When trimethyl(pyrrolidino)silane adsorbed on Si(100)-(2×1), with one OH and one H on each dimer, and every OH on the same side of the row (molecular adsorbate, areal density 0.85 nm⁻²) is calculated with r²SCAN+rVV10, the deformation energy of the surface is 0.26 eV, the deformation energy of the adsorbate is 0.05 eV, the interaction energy of the deformed adsorbate and surface is -1.19 eV and the nonlocal dispersion term of the adsorption energy is -0.43 eV.